ordered Hf0.5Ti0.5Pd2 (space group Cmmm); WC; DOS near EF (about ±0.4 eV): 0.622 states/eV per atom
full-Heusler Co2FeSi; LAK; average volume per atom: 11.4 Å3/atom
TaO2I (space group Cmcm), 2D sheet, 1 layer; HSE06+D3; computed band-gap energy: 1.56 eV
PtPd4Bi, film with its surfaces parallel to the (010) planes, about 8 Å thick (on the ordered crystal's own axes), with Au for the outermost Pd; HSE12; computed band-gap energy: 0.00 eV
GeSbTe3 (space group P2_1/m), 2D sheet, 1 layer; HSE; work function φ: 5.00 eV
MgPd3In3 (space group R-3m); r2SCAN+SOC; DOS near EF (about ±0.4 eV): 0.386 states/eV per atom
RhCo8 (space group I4/mmm), neutral Co vacancy (next to 10 Co and 2 Rh), 27-atom cell; GGA-PBEsol; DOS near EF (about ±0.4 eV): 1.197 states/eV per atom; DOS spin polarization near EF: -49.57 %; total spin magnetic moment of the cell: 41.32 μB; highest spin magnetic moment among all atomic sites: 1.828 μB
PdRuF6 (space group R-3); SevenNet-l3i5 (machine-learned potential); ΔEf: -1.55 eV atom⁻¹
BiSbAs2 (space group Pm), point defect Va_As[0] (next to 2 Bi and 4 Sb), 32-atom cell; optB86b-vdW; DOS near EF (about ±0.4 eV): 0.241 states/eV per atom
RbNaZnS2 (space group C2/c); r²SCAN; average volume per atom: 25.3 Å3/atom
CdAs2 (space group I4_122), point defect Sb_As, 1 in 16; r2SCANh; computed largest gap near EF: 1.024 eV; computed highest occupied to lowest unoccupied eigenvalue gap: 1.024 eV [measured: undoped CdAs2 (I4122): band gap 1.0 eV (approximate value, crystalline)]
TaNi2Te3 (space group P2_1/m); MACE-MPA-0 (machine-learned potential) (remark: doubtful: it includes the strain energy of another functional's geometry); ΔEf: -0.37 eV atom⁻¹